Computed values

Au substituting for In (4-fold site) in MgLa2Zn4In3 (C222) (1 in 9) was studied in MS0, where its mean density of states in a window of roughly ±0.4 eV centred on EF equals 0.437 states/eV per atom. A nickel dopant on a cobalt site (next to 8 Si) in tetragonal VCo3Si5 (I-4m2) (1 out of 12) was studied in v2-sregTM, where its mean density of states in a window of roughly ±0.4 eV centred on EF equals 0.334 states/eV per atom. Within rVV10, a selenium dopant on a chlorine site (site 1 of 3) in orthorhombic ordered RuCl2.5Br0.5 (Amm2) (1 out of 20) is found to have a mean density of states in a window of roughly ±0.4 eV centred on EF of 0.744 states/eV per atom. Within PBEsol, Bi substituting for Si in LuPd2Si (Pnma) (1 in 8) is found to have a mean density of states in a window of roughly ±0.4 eV centred on EF of 0.391 states/eV per atom.